Computed values

tetragonal AlInHgSe₄ (I4̄, No. 82) by strained cells' stresses (r2SCAN+rVV10) => longitudinal elastic modulus (AMSET input) 59 GPa